monoclinic RuTl₂Cl₂Br₄ (C2/m, monoclinic), (0 0 1) surface plane, 11.7 Å thick by HSE06 => magnetic moment per atom 0.2 μB per atom
CoNi2Cu (R-3m) by PBEsol => magnetic moment per atom 0.7 μB per atom
orthorhombic CuPtMn₂ (F222, orthorhombic) by HISS (remark: not the ground state) => magnetic moment per atom 2.3 μB per atom
CsVSSe2 (P-1), (010) surface, 13.1 Å film by r²SCAN => magnetic moment per atom 0.3 μB per atom
tetragonal NiPt₃ (I4/mmm, tetragonal), (1 0 0) surface plane, 5.7 Å thick by PBEsol => magnetic moment per atom 0.4 μB per atom
Rb2RhCo2S4 (Fmmm), (110) surface, 4.9 Å film by r²SCAN+rVV10 => magnetic moment per atom 0.6 μB per atom
monoclinic Pd₃Pt₄Fe₂ (C2/m, monoclinic), (0 0 1) surface plane, 15.4 Å thick by PBEsol => magnetic moment per atom 0.9 μB per atom
Au₂Ni, (001)-oriented film, approximately 13 Å thick, with Cu on the outermost Au sites by HSE06 => magnetic moment per atom 0.3 μB per atom